Calculated properties

Task: estimate the B1WC result for Hf₂ZrNi₃PdAs₄ (Cm, No. 8) (remark: doubtful: it includes the strain energy of another functional's geometry).
Answer: mixing energy relative to Hf₂ZrNi₄As₄ and Hf₂ZrPd₄As₄ in the I4̄2m structure 6.532 meV atom⁻¹